When Hf2Pd2In (space group P4/mbm) is calculated with LAK (remark: not checked against measurements; the lattice has imaginary phonons at 295 K in one or more functionals), the ρλ along the a axis at constant λ is 33.9 ×10⁻¹⁶ Ω m², the ρ₀λ product along c (constant mean free path approximation) is 8.00 ×10⁻¹⁶ Ω m² and the direction-averaged ρ₀λ product (constant mean free path approximation) is 16.3 ×10⁻¹⁶ Ω m². We ran rev-vdW-DF2//r²SCAN+rVV10 on Ta(NMe2)5 adsorbed on hydroxylated anatase TiO2(001), with 4.7 terminal OH per nm² (coverage 0.78 per nm², reacted: TaC10H31N5 (with H from the surface, on O)) (remark: not checked against measurements; the real surface's reconstruction is left out; other products may be lower) and found that its energy change on reactive adsorption of the gas-phase molecule (negative if exothermic) is -1.61 eV. We ran harmonic transition-state theory on rev-vdW-DF2 on bond scission in SiCl₃CH₃* yielding SiCl₂CH₃* + Cl* on hexagonal MoSi₂(10-11) terminated by Si atoms (remark: this method missed its lab check on barriers) and found that its log10(k_f/s⁻¹) at 200 °C is 2.8, its log10(k_f/s⁻¹) at 300 °C is 4.4, its log10(k_f/s⁻¹) at 400 °C is 5.5, its log10 of the reverse rate coefficient in s⁻¹ per surface site at 300 °C, for unit coverages of the reacting species is -0.9 and its base-10 logarithm of the reactive sticking coefficient at 300 °C is -8.0. We ran r²SCAN+rVV10 on Si(100)-(2×1), with one H on each dimer atom, after replacing 1.7 H per nm² by F (1.18 nm² cell) (remark: this method missed its lab check on level shifts) and found that its highest occupied energy level in the top half of the slab with respect to vacuum is -5.58 eV and its conduction band minimum of the slab's upper half relative to vacuum is -4.19 eV. When a vacancy on the hafnium sublattice in monoclinic hafnium(IV) oxide (spin state with total moment 1 μB for defect charge -3 and 0 μB for defect charge -4) is calculated with DD-r²SCAN (remark: one charge is never the lowest (negative U); such values missed their lab check), the Franck–Condon relaxation energy in charge state -3 after a vertical transition from charge state -4 is 1.43 eV, the Huang–Rhys factor S for relaxation in charge state -3 from the geometry of charge state -4 is 42, the ħΩ (charge -3, -3/-4 configuration coordinate) is 29 meV, the Franck–Condon relaxation energy in charge state -4 after a vertical transition from charge state -3 is 1.69 eV, the Huang–Rhys factor S for relaxation in charge state -4 from the geometry of charge state -3 is 49 and the ħΩ (charge -4, -3/-4 configuration coordinate) is 31 meV. When a vacancy on the aluminum sublattice in AlHf (space group Cmcm) is calculated with PBEsol + transition-state theory with r²SCAN vibrations (remark: the same calculation in r2SCAN missed its lab check on diffusion in compounds), the log10 D_d ∥ a (defect diffusivity in cm²/s, T = 300 °C) is -15.3. When a freestanding NW (wire axis ∥ [110], D = 1.34 nm) of columbium (Nb) (space group Im-3m) (longitudinal transport at 300 K, 36 atoms per period, from projections onto atom-centered spheres) is calculated with DFT-r2SCAN (remark: magnetic here, unlike the bulk, perhaps spuriously; functionals differ widely on its moments; the k-mesh may miscount a channel), the ballistic conductance projected onto the under-coordinated atoms, normalised to the total is 68.0 %. When the gas-phase reaction HfCl3(OtBu) → HfCl2(OtBu) + Cl is calculated with ωB97M-V//PBE0-D3(BJ) (remark: not checked against measurements), the BDE_298 is 513.5 kJ mol⁻¹, the ΔG_r at 298 K and 1 bar is 469 kJ mol⁻¹, the ΔG_r at 500 K and 1 bar is 439 kJ mol⁻¹ and the ΔG_r at 700 K and 1 bar is 409 kJ mol⁻¹. We ran ωB97M-V//r²SCAN+rVV10 with a CCSD(T) cluster correction on the reaction O-GaEt2* → O-GaHEt* + CH2=CH2 (β-hydride elimination; following O-H* + GaEt3 → O-GaEt2* + C2H6; the grafted Ga is bonded to one O and one OH of the surface) on silanol-terminated SiO₂(101) in the α-cristobalite structure, α_OH = 4.9 OH/nm² (single silanols only) (surface supercell of 1.63 nm²) (remark: not checked against measurements) and found that its activation energy is 2.21 eV and its reverse barrier height with respect to the products in their adsorbed state is 0.87 eV. When a free-standing (100) slab of tetragonal (P42/nmc) ZrO₂ with 8 cation layers (indexed with a = 3.6 Å, b = 3.6 Å, c = 5.2 Å, 3 × (O → NH) per 37 Å² on each surface) is calculated with r²SCAN on r²SCAN+rVV10 geometries (remark: not checked against measurements; it may have no barrier to the lower form; only metastable), the E_surf (mean of both faces, relative to the crystal and free NH3 and H2O at 0 K) is 2.82 J m⁻² and the formation energy relative to bulk monoclinic P21/c and gas-phase NH₃ and H₂O at 0 K is 901.6 meV per cation. When gaseous Mo(iPrCp) (name: (isopropylcyclopentadienyl)molybdenum) is calculated with ωB97M-V//ωB97X-D3(BJ), the ground state multiplicity M is 6. We ran LAK + Boltzmann transport with a constant mean free path on Pt2Al (space group Pmma) (r2SCAN structure, axes b < c < a) (remark: the same calculation in r2SCAN missed its lab check; the mean Hall coefficient's sign depends on the scattering that is assumed) and found that its initial slope dρ_H/dB of the ordinary Hall resistivity for B ∥ a at 295 K (negative if electron-like) is -1.22 ×10⁻¹⁰ m³/C, its ordinary R_H at 295 K (H ∥ b, low-field limit, negative if electron-like) is -2.32 ×10⁻¹⁰ m³/C, its ordinary weak-field Hall coefficient at 295 K with the field along the c axis (negative for electron-like carriers) is 13.1 ×10⁻¹⁰ m³/C and its ordinary ⟨R_H⟩ (295 K, B → 0, orientation average) is 3.20 ×10⁻¹⁰ m³/C.